First-principles data

Formula  Symmetry  Theory  Remark  Result
Mg3In4  Cmmm  r²SCAN  -  C44 14.0 GPa; C55 24.4 GPa; C66 14.6 GPa
KHgCo2Cl8  P-1  r²SCAN+U+rVV10  -  Co–Cl nearest-neighbor distance 2.20 Å; Hg–Cl nearest-neighbor distance 2.61 Å; K–Cl nearest-neighbor distance 3.40 Å
TiNbAu6  C2/m  r²SCAN  -  product of resistivity and electron mean free path along the least favourable axis 20.7 ×10⁻¹⁶ Ω m²
C11H14O3S2  P21  r²SCAN+rVV10  -  elastic shear modulus 3.7 GPa; Young's modulus 10.1 GPa; Poisson's ratio σ 0.35; D_calc 1.47 g/cm3; hydrostatic bulk modulus 11.2 GPa; universal anisotropy index A^U 1.6
Zr4CSe5  C2/m  r²SCAN  -  4d orbital population per Zr atom (occupied states) 2.8; 2p orbital population per C atom (occupied states) 3.4; E_F-referenced center of mass of the occupied C 2p partial DOS -3.21 eV; 4p orbital population per Se atom (occupied states) 4.5; E_F-referenced center of mass of the occupied Se 4p partial DOS -3.08 eV
Sc2TaPd9  P4/mmm  r²SCAN  -  elastic shear modulus 86.4 GPa; Young's modulus 223 GPa; Poisson's ratio σ 0.29; D_calc 11 g/cm3; hydrostatic bulk modulus 178 GPa; universal anisotropy index A^U 0.30
LaYPt2  Amm2  r²SCAN  metallic, and in good metals electrons carry most of the heat  electronic thermal conductivity from the Wiedemann–Franz law at 300 K 38 W/mK; B/G ratio 3.28; longitudinal speed of sound 3.59 km s⁻¹; transverse acoustic velocity 1.67 km s⁻¹; average sound velocity 1.88 km s⁻¹; Debye temperature 195 K; minimum lattice thermal conductivity 0.47 W/mK
Ca3Al3TaSi2O14  P321  r²SCAN  -  ∂E_g/∂p 17.5 meV/GPa; calculated V(dE_g/dV) -1.96 eV; hydrostatic bulk modulus 112 GPa